Task: estimate the DFT (PBEsol) result for NaLiHg [P6̄m2] (on the lattice of NaAuHg).
Answer: density of states within about 0.2 eV of the Fermi energy 0.485 states/eV per atom and mean Fermi velocity ⟨vF⟩ 7.077 10⁵ m/s

Task: estimate the PBE+U result for MnFeGaO₄ [Imma].
Answer: ΔHf -2.0 eV/atom

Q: What does rev-vdW-DF2 give for SnSeTe [P6₃mc] (on the lattice of MoSeTe) (remark: without LO-TO splitting)?
A: The ω_max(Γ) is 161 1/cm.

Q: What does DFT (PBEsol) give for rock-salt InSb [Fm-3m] (-1% uniaxial strain along [111]) (remark: doubtful: the k-mesh, or the interpolation on it, may be too coarse)?
A: The density of states within about 0.2 eV of the Fermi energy is 0.613 states/eV per atom and the mean Fermi velocity ⟨vF⟩ is 10.13 10⁵ m/s.